DFT results

When B substituting for C (site 3 of 3) in Cu2C3S3 (space group P-1) (1 in 12) is calculated with r2SCAN, the substitution energy is -0.22 eV. We ran r²SCAN+D3(BJ)-ATM on K-site Mg in perovskite KO3Ta (1 in 8) (remark: doubtful: the cell's symmetry or starting geometry may have kept it from a lower structure) and found that its substitution energy is 1.76 eV. When Pt substituting for As in CdAs2 (space group I4122) (1 in 16) is calculated with PBEsol, the substitution energy is 1.44 eV. When Ni-site Pt in cubic intermetallic Ni3Ga7 (space group Im-3m) (1 in 12) is calculated with MACE-MPA-0 (machine-learned potential), the substitution energy is -0.63 eV. When Pb substituting for Ag (16-fold site) in Au7Ag6 (space group R-3m) (1 in 24) is calculated with PET-MAD-S 1.6 (machine-learned potential), the substitution energy is -0.13 eV. When Ag substituting for Ir in CaIrPtSi2 (space group Cmme) (1 in 6) is calculated with MS1 (remark: doubtful: it includes the strain energy of another functional's geometry), the substitution energy is 1.84 eV. We ran MACE-MPA-0 (machine-learned potential) on Sb substituting for Si in Ba3SiO5 (space group P-43m) (1 in 4) and found that its substitution energy is 5.74 eV. When Au-site Cd in cubic intermetallic HfAuIn (space group F-43m) (1 in 16) is calculated with PBEsol (remark: doubtful), the substitution energy is 2.10 eV. When Ca substituting for Sn in SnS2 (space group I41/amd) (1 in 8) is calculated with AM05 (remark: doubtful: it includes the strain energy of another functional's geometry), the substitution energy is -0.46 eV. We ran WC on As substituting for Ni in 2H-BaNiO3 (space group P63/mmc) (1 in 6) (remark: doubtful: it includes the strain energy of another functional's geometry) and found that its substitution energy is -0.47 eV. When Se-site As (site 2 of 2) in trigonal SSe2TeW2 (space group P3m1) (1 in 8) is calculated with rev-vdW-DF2, the substitution energy is 1.23 eV. When Zn-site Ga (site 2 of 2) in tetragonal cadmium mercury zinc telluride (Cd2Hg3Zn3Te8) (space group P-4) (1 in 6) is calculated with r2SCAN (remark: doubtful), the substitution energy is 0.82 eV. When Ge-site Ga in hexagonal GeI2 (space group P63mc) (1 in 8) is calculated with rVV10, the substitution energy is 0.20 eV. When Se substituting for Mo (site 2 of 2) in β′-MoO3 (space group P21/c) (1 in 8) is calculated with PBEsol, the substitution energy is 7.33 eV. We ran HSE06 on Zn-site Al (4-fold site) in tetragonal intermetallic ThZn4 (space group I4/mmm) (1 in 20) and found that its substitution energy is -0.46 eV. We ran HSE06 on Nb-site Ta (next to 8 Nb) in cubic intermetallic Nb9Mo7 (space group Pm-3m) (1 in 18) and found that its substitution energy is 0.01 eV. We ran r²SCAN+rVV10 on Se substituting for Te in SrTeO3 (space group P21/c) (1 in 8) (remark: doubtful: it includes the strain energy of another functional's geometry) and found that its substitution energy is 0.34 eV. We ran PET-OMat-S (machine-learned potential) on Sb substituting for Se (site 1 of 4) in In3GaSe4 (space group P-6m2) (1 in 24) (remark: doubtful: it includes the strain energy of another functional's geometry) and found that its substitution energy is 1.44 eV. We ran r2SCAN on U-site Zr in tetragonal uranium iron carbide (UFeC2) (space group P4/nmm) (1 in 8) and found that its substitution energy is -0.75 eV. When Co-site Ga in tetragonal intermetallic Ru2Ir9Co (space group P4/mmm) (1 in 4) is calculated with vdW-DF2 (remark: doubtful: it includes the strain energy of another functional's geometry), the substitution energy is -0.25 eV. We ran vdW-DF-cx on Rh substituting for Ca in Ca2SnO4 (space group Pbam) (1 in 8) (remark: doubtful: it includes the strain energy of another functional's geometry) and found that its substitution energy is 7.77 eV. We ran PBEsol on S-site F in monoclinic AgHS (space group C2/m) (1 in 16) and found that its substitution energy is -0.78 eV. We ran r2SCAN on Bi substituting for Rh in MgRhF6 (space group R-3) (1 in 4) and found that its substitution energy is -1.77 eV. When Ga-site Si in orthorhombic scandium gallium telluride (Sc5Ga2Te) (space group Fmmm) (1 in 8) is calculated with SevenNet-0 (machine-learned potential), the substitution energy is -0.51 eV. We ran HSE06 on N-site Ge in cubic copper nitride (Cu3N) (space group Pm-3m) (1 in 8) (remark: doubtful) and found that its substitution energy is 2.36 eV. We ran SevenNet-l3i5 (machine-learned potential) on Se-site Br (site 3 of 3) in monoclinic titanium selenide (Ti5Se8) (space group C2/m) (1 in 16) and found that its substitution energy is 0.26 eV. When Si-site Ni (site 3 of 3) in monoclinic ordered PdGe0.25Si0.75 (space group Pm) (1 in 12) is calculated with r²SCAN+rVV10, the substitution energy is 0.55 eV. We ran r2SCAN on Ge-site Sb (10-fold site) in monoclinic Ge2HfSi6Ti3 (space group C2) (1 in 6) and found that its substitution energy is 0.72 eV. When Bi substituting for Nb in Nb2C (space group P-3m1) (1 in 18) is calculated with MS-PBEl (remark: doubtful: it includes the strain energy of another functional's geometry), the substitution energy is 3.98 eV. We ran HSE06 on Ta-site Sc in cubic intermetallic Ta3Ni (space group Pm-3n) (1 in 24) and found that its substitution energy is 0.13 eV. We ran r2SCAN on S-site As (next to 3 Zr) in trigonal S2Se2SnZr (space group P3m1) (1 in 8) (remark: doubtful: it includes the strain energy of another functional's geometry) and found that its substitution energy is 2.72 eV. We ran N12 on Sb substituting for Se (site 6 of 7) in Hf4Se7Te (space group P3m1) (1 in 21) (remark: doubtful: it includes the strain energy of another functional's geometry) and found that its substitution energy is 2.46 eV.